Calculations on polar orthorhombic (Pca21) HfO₂ with La on 6.25% of the cation sites and W on 3.12% of the cation sites (zero external stress, single Hf₂₉La₂WO₆₄ SQS cell, concerted ferroelectric switching by O migration across the cation layers via Pbcm) with r2SCAN+rVV10 (remark: not checked against measurements) yield a polarisation switching barrier of 153.3 meV per formula unit, an energy of the switched state relative to the initial state, with the dopant sites unchanged of 2.8 meV per formula unit and a ½ΔP on switching, c-axis component of 68.1 μC/cm2.

Calculations on polar orthorhombic (Pca21) Hf₀.₅Zr₀.₅O₂ with Si on 6.25% of the cation sites (0 GPa, one Hf₁₅Zr₁₅Si₂O₆₄ quasirandom supercell, spatially uniform +P to −P switching, tetragonal pathway) with HSE06 on r2SCAN+rVV10 geometries (remark: not checked against measurements; the path passes a structure below both polar states; the tetragonal structure is distorted) yield a polarisation switching barrier of 13.4 meV per formula unit.

With r²SCAN, we obtain for Pca2_1 ZrO₂:(Gd,Ti) with 12.5% Gd and 6.25% Ti on the cation sublattice and 3.12% charge-compensating V_O on the O sublattice (zero external stress, single Zr₂₆Gd₄Ti₂O₆₂ SQS cell, concerted ferroelectric switching by O migration across the cation layers via Pbcm) (remark: not checked against measurements; the polar phase is strongly distorted) a polarisation switching barrier of 134.1 meV per formula unit, an energy of the switched state relative to the initial state, with the dopant sites unchanged of 42.1 meV per formula unit and a ½ΔP on switching, c-axis component of 70.2 μC/cm2.

With HSE06 on r2SCAN+rVV10 geometries, we obtain for wurtzite Al₀.₆₇Sc₀.₃₃N doped with 8.33% B on the cation sites (no applied stress, one quasirandom Al₂₈Sc₁₆B₄N₄₈ supercell, lowest-energy route found for polarity inversion of 48 f.u., path unconstrained) (remark: not checked against measurements) a polarisation switching barrier of 48.4 meV per formula unit.

With r²SCAN, we obtain for orthorhombic Pca2₁ Hf₀.₅Zr₀.₅O₂ (film orientation (111), biaxial strain +3%, one Hf₁₆Zr₁₆O₆₄ SQS, switching path: uniform, via tetragonal) (remark: not checked against measurements; the tetragonal structure is no minimum here, so the path may pass by others) a polarisation switching barrier of 30.9 meV per formula unit and a ½ΔP on switching, c-axis component of 40.2 μC/cm2.

Calculations on wurtzite GaN doped with 8.33% B on the cation sites (uniform switching path through layered-hexagonal, (0001) film, ε_biax = -2%, one quasirandom Ga₄₄B₄N₄₈ cell) with LDA (remark: not checked against measurements) yield a polarisation switching barrier of 569.5 meV per formula unit and an energy of the switched state relative to the initial state, with the dopant sites unchanged of -0.1 meV per formula unit.

Calculations on polar orthorhombic (Pca21) ZrO2 with Si on 6.25% of the cation sites and uncompensated vacancies on 1.56% of the O sites (stress-free, one quasi-random Zr30Si2O63 cell, lowest unconstrained path found for polarization reversal in 32 formula units) with LDA (remark: not checked against measurements; the saddle is unconfirmed; a path that begins at a vacancy wasn't tried) yield a polarisation switching barrier of 93.9 meV per formula unit.

With HSE06 on r2SCAN+rVV10 geometries, we obtain for polar orthorhombic (Pca21) HfO₂ with Ti on 6.25% of the cation sites (film orientation (001), biaxial strain -3%, one Hf₃₀Ti₂O₆₄ SQS, switching path: uniform, via tetragonal) (remark: not checked against measurements; the tetragonal structure is no minimum here, so the path may pass by others) a polarisation switching barrier of 89.5 meV per formula unit.